amorphous SiO2 with an areal OH density of 4.1 groups/nm², reaction OH* + MeSO3H → O3SMe* + H2O (surface group's replacement), in-plane supercell area 1.45 nm² by r²SCAN+rVV10 (remark: not checked against measurements; one patch of a glass that a learned potential made) → adsorption energy before reaction (negative if bound) -1.13 eV, reaction energy (from the separated reactants to the separated products) -0.38 eV, reaction energy (from the separated reactants to the separated products, at the best site found) -0.46 eV, reaction energy (from the separated reactants to the adsorbed products, before desorption) -0.97 eV, desorption energy of the gaseous product 0.59 eV
GeO2/Ge(001) (model 2), Ge atom (bonded to 1 H at 1.52 Å and 3 Ge at 2.46 to 2.52 Å; 0.2 Å into the Ge from the interface) in a stack by HSE06 ΔSCF (remark: atoms' shifts narrowly missed their lab check; one small model of the interface) → core-level Ge 2p binding-energy shift (relative to the mean line inside the Ge) 0.24 eV
gas-phase reaction V(OMe)4 → VH(OMe)3 + HCHO by transition-state theory on ωB97M(2)//PBE0-D3(BJ) (remark: not checked against measurements; the saddle lies below the separated products) → log10 of the high-pressure rate constant in s⁻¹ (200 °C) -11.0, log10 of the high-pressure rate constant in s⁻¹ (300 °C) -6.6, log10 of the high-pressure rate constant in s⁻¹ (400 °C) -3.5
Pd5As [C2/m], r2SCAN structure, axes a < b < c by GGA-PBEsol → product ρλ of resistivity and mean free path (constant mean free path, from the conductivity's mean over directions) 15.8 ×10⁻¹⁶ Ω m²
clean TiN(100) surface, N atom (bonded to 2 C and Ta, and to Ti of the surface; one of 3 alike) of intact adsorbed Ta(NMe2)5, at a coverage of 0.86/nm² by r²SCAN ΔSCF on r²SCAN+rVV10 geometries (remark: its lab check passed, but had no case like this) → core-level N 1s binding energy (from the Fermi level, calibrated to one measured line) 398.93 eV, core-level N 1s binding-energy shift (relative to the substrate's own line) 1.71 eV, initial-state part of the N 1s shift (relative to the substrate's own line) 0.66 eV, final-state (screening) part of the N 1s shift (relative to the substrate's own line) 1.05 eV
CH3C(CH2)CH3(a) → CH3C(CH2)CH2(a) + H(a) on Al3Sc(111)-Al/Sc by rev-vdW-DF2 (remark: not checked against measurements) → reaction energy (each species adsorbed separately) -0.18 eV
Mg adatom on free-standing monolayer h-BN by HSE (remark: such values missed their lab check) → transition level above valence band (+1/0) 1.13 eV, transition level relative to the vacuum level (+1/0) -5.44 eV
encounter complex in the gas-phase protolytic reaction of NiCl2 with N2H4 yielding Ni(NH2NH)Cl and HCl, triplet electronic state by ωB97X-D3(BJ) → H-Cl distance (bond that the reaction forms) 2.54 Å, H-Cl Mayer bond order (bond that the reaction forms) 0.06
H-covered InN(0001)-2×2 with N adatoms, reaction Mg(C5H5)2(g) + H* → MgC5H5* + C5H6(g) (exchange with a surface group; the molecule's C atom bonds to the surface group's H atom, and the rest of the molecule stays on the surface) at a surface N adatom, 1.30 nm² cell by r²SCAN+rVV10 (remark: not checked against measurements; a barrierless path may exist; a higher saddle may lie on the way; the saddle covers only a later part of the step) → activation barrier (from the adsorbed state) 1.52 eV, transition-state energy (relative to the separated reactants) 0.32 eV, reverse barrier (from the adsorbed products) 0.31 eV, overall barrier (largest rise from any state to a later one, desorption included) 1.95 eV
amorphous InGaZnO4, Zn atom (neighbours O at 1.91, 1.93, 1.96 and 2.00 Å; nearest metal Zn at 2.96 Å; 6.22 Å from the defect) at interstitial H (charge 0; as H on metal; nearest metals Zn at 1.6 Å, In at 2.0 Å, Zn at 2.5 Å, Zn at 2.7 Å and Ga at 3.0 Å) by LAK on r²SCAN geometries (remark: a learned potential made the glass; the structure isn't a minimum in HSE06; this form is never the stable one in HSE06) → net s spin on the atom (in its PAW sphere) -0.001 electrons, net p spin on the atom (in its PAW sphere) 0.000 electrons, net d spin on the atom (in its PAW sphere) 0.013 electrons
4H-silicon carbide, defect pair of a P-for-Si substitution and an interstitial O atom, 4H polytype, charge +1, C1 symmetry, local vibrational mode: the 2nd highest of 3 found about its light atoms, mostly of atoms other than the defect's O and P, in a phonon gap by r²SCAN (remark: the defect has a further local mode, which wasn't calculated) → share of the mode's kinetic energy (on a C 1.82 Å from the defect's P) 0.37, share of the mode's kinetic energy (on a C 1.81 Å from the defect's P) 0.21, share of the mode's kinetic energy (on a C 1.79 Å from the defect's P) 0.17, share of the mode's kinetic energy (on a C 1.40 Å from the defect's O) 0.02
amorphous SiOCN with 11% H (modelled as Si40O40N18C10H14), reaction Si-N + NH3 → Si-NH2 + H-N of one molecule with one Si-N bond, at one 1.8 Å bond picked for a low transition state, with the attacked Si bonded to 1 O, 2 N and 1 C, and the leaving N to 3 Si at angles of 111° and 131° to the bond, at the transition state by r²SCAN+rVV10 (remark: the glass is a bond-switching model) → Bader charge of the attacked Si 3.06 e, Bader charge of the leaving N -2.23 e, Bader charge of the molecule's N -1.50 e, Bader charge of the transferred H 0.51 e